Computed values

rev-vdW-DF2 predicts that CH3CHCH2_ads on rhodium (111) has a nearest-neighbour C_ads–Rh_surf distance of 2.17 angstrom, a longest C-H bond length in the adsorbate of 1.11 angstrom and a longest intra-adsorbate C-C bond length of 1.50 angstrom. rev-vdW-DF2 gives HCO on Al/Rh-terminated RhAl(110) a nearest-neighbour C_ads–Rh_surf distance of 1.97 angstrom, a nearest-neighbour C_ads–Al_surf distance of 2.50 angstrom, a nearest-neighbour O_ads–Al_surf distance of 1.93 angstrom, a C–H bond distance in the adsorbate of 1.11 angstrom and a C–O bond distance in the adsorbate of 1.28 angstrom.